First-principles data

* Ni3Sn2 (C2/m): DFT-r2SCAN unit-cell parameter a 9.040 Å, cell length b 5.219 Å, lattice parameter c 7.180 Å
* TiV₂Ir (F4̄3m, No. 216): DFT-PBEsol bulk modulus B0 232 GPa